First-principles data

| compound | symmetry | case | functional | remark | result |
|---|---|---|---|---|---|
| Ru | #194 | bromine diffusing interstitially | RPBE on rescaled r2SCAN geometries | not checked against measurements; the small cell strains the interstitial, raising its energy; the small cell strains the saddle, raising its energy | migration energy Em within the (001) plane excluding ZPE 0.60 eV; Em in the (001) plane (incl. r2SCAN ZPE) 0.59 eV |
| m-ZrO2 | - | cobalt-on-zirconium substitution (Co(Zr)), net spin moment: 4 μB for charge -1, 3 μB for charge -2 | DD-r2SCAN | the host also self-traps holes; such values missed their lab check | classical (Franck-Condon) emission energy for radiative hole capture at charge -2 1.43 eV; vertical photoionization energy for hole emission from charge state -1 3.48 eV |
| Si | - | sulfur–carbon complex (S(Si)–C(i)), net spin moment: 1 μB for charge +1, 0 μB for charge 0 | HISS | the same atoms are lower as another defect; such values missed their lab check | ΔE_rel at q = +1, initial geometry q = 0 0.14 eV; mean number of phonons emitted (Huang–Rhys factor) on relaxing in charge state +1 from the charge 0 geometry 4.2; 1D effective phonon energy ħΩ, charge +1, +1/0 CCD 33 meV; ΔE_rel at q = 0, initial geometry q = +1 0.15 eV; mean number of phonons emitted (Huang–Rhys factor) on relaxing in charge state 0 from the charge +1 geometry 4.2; 1D effective phonon energy ħΩ, charge 0, +1/0 CCD 35 meV |
| gas-phase dissociation BMe3(NCMe)⁻ → BMe2(NCMe) + CH3⁻ | - | NCMe: acetonitrile | ωB97M-V//ωB97X-D3(BJ) | not checked against measurements | dissociation energy D_0 2.85 eV |
| HfO2 (amorphous, 6.7 surface F per nm²) | - | surface Hf atom (bonded to 4 O and 2 F; 3.4 Å below the surface's top heavy atom) | r2SCAN on r2SCAN+rVV10 geometries | one small patch, and a learned potential made the glass; the surface is metastable, as it has a lower form | ground-state QTAIM charge of Hf 2.65 e; final-state Bader charge of Hf, including the core-hole charge 2.81 e |
| gas-phase dissociative electron attachment e⁻ + HfCl(OMe)3 → Hf(OMe)3 + Cl⁻ | - | - | ωB97M-V//ωB97X-D3(BJ) | not checked against measurements | thermochemical threshold at 0 K 1.86 eV |
| α-cristobalite SiO2(101) with 4.9 Q³ silanols/nm² | - | C atom (in a molecule with no bond to the surface; bonded to 3 H and C; one of 2 alike) of intact adsorbed acetone, adsorbed at a surface density of 0.61 × 10¹⁴ per cm² | r2SCAN ΔSCF on r2SCAN+rVV10 geometries | its lab check passed, but had no case like this | BE(C 1s) relative to E_vac of the surface prior to adsorption (single-line experimental calibration) 291.18 eV |
| amorphous multicomponent oxide with In, Ga and Zn cations in a mole ratio of 1:3:2 | - | In atom (bonded to 5 O at 2.08 to 2.20 Å), defect-free, melt-quenched sample 5 | LAK on r2SCAN geometries | such values missed their lab check, which had only other elements; a learned potential made the glass | ¹¹⁵In nuclear quadrupole coupling constant (C_Q) -121 MHz |
| MoSi2(10-11) surface reaction SiBr3N(CH3)2* → SiBr2N(CH3)2* + Br* (hexagonal crystal structure, Si-terminated slab) | - | - | rev-vdW-DF2 | not checked against measurements; the surface itself rearranges | ΔEr (each adsorbed species calculated separately) -1.40 eV |
| aqueous Si-N scission with OH⁻ as the etching species (Si(OH)3-NHCH3 cluster for SiCN) | - | 3 added explicit waters, c(etchant) = 1 mol/L, along the associative path | ωB97M-V/SMD//B3LYP-D4 | this method missed its lab check | electronic energy ΔE of the prereaction complex referenced to the free reactants -85.8 kJ mol⁻¹; ΔE_elec of TS1 (Si–O formation, H transfer) vs. separated reactants -28.5 kJ mol⁻¹; electronic energy of adduct IM1 with respect to the separated reactants -63.5 kJ mol⁻¹; ΔE(TS2, H transfer) relative to separated reactants -48.5 kJ mol⁻¹; E_elec rel. to isolated reactants (2nd intermediate, adduct) -84.9 kJ mol⁻¹; electronic energy of the hydrogen-transfer transition state (TS3) referenced to the infinitely separated reactants -78.1 kJ mol⁻¹ |
| gas-phase ion-pair formation e⁻ + Cu(PMe3) → Cu⁻ + PMe3⁺ + e⁻ | - | - | B2GP-PLYP-D3(BJ)//ωB97X-D3(BJ) | not checked against measurements | thermochemical threshold at 0 K 7.51 eV |
| F substituting for P in free-standing puckered monolayer black phosphorus | - | - | HSE06 | such sites, shapes and spins missed their lab check | N_↑ − N_↓ (q = 0) 0.0 μ_B; separation between the F atom and its closest neighbour, P, for q = 0 1.60 Å; F Bader charge, charge state 0 -0.84 e; N_↑ − N_↓ (q = -1) 1 μ_B; separation between the F atom and its closest neighbour, P, for q = -1 1.61 Å; height of the F atom above the outermost atomic plane (q = -1) 0.69 Å |